| compound | space group | case | functional | calculated band gap [eV] | measured |
|---|---|---|---|---|---|
| tetragonal KRbH2F4 | I422, No. 97 | P = 4 GPa | DFT-HSE06 | 9.53 | - |
| orthorhombic Ta2NbSi | Ama2, No. 40 | under biaxial strain of -0.5% in the (010) plane | HSE03+SOC | 0.00 | - |
| tetragonal KAg2VO4 | I-42m, No. 121 | P = 2.5 GPa | DFT (LDA) | 0.96 | - |
| monoclinic Li2CdSnS3Se | Cm, No. 8 | - | DD-r2SCANH | 3.34 | - |
| hexagonal MgS | P63mc, No. 186 | - | evGW@r2SCAN | 5.84 | - |
| rock-salt HfC | Fm-3m | +1.5% uniaxial strain along [110] | DFT-HSE06 | 0.00 | - |
| SbAsTeSe2 | Cm | - | r2SCAN+rVV10 | 0.49 | - |
| orthorhombic BaSi2 | - | under biaxial strain of +0.8% in the (010) plane | DFT-HSE06 | 1.41 | unstrained BaSi2 (Pnma): band gap = 1.3 eV |
| orthorhombic Ti2SnGeO8 | Cmmm, No. 65 | - | evGW0@r2SCAN | 3.56 | - |
| tetragonal BaClBr | P4/nmm, No. 129 | - | DFT-HSE06 | 5.79 | - |
| tetragonal SrPdSn3 | I4mm, No. 107 | - | DFT-PBEsol | 0.00 | - |
| monoclinic BaWAs3 | C2/m, No. 12 | - | DFT-HSE06 | 0.00 | - |
| orthorhombic Ti3Ni3InGa2 | Amm2, No. 38 | - | DFT-HSE06 | 0.00 | - |
| tetragonal RbLiZnSe2 | I-4m2, No. 119 | - | B3PW91 | 3.26 | - |
| HfTa2NbC4 | P4/mmm | - | DFT-HSE06 | 0.00 | - |
| tetragonal MoNb2Si2 | P4/mbm, No. 127 | - | HISS | 0.00 | - |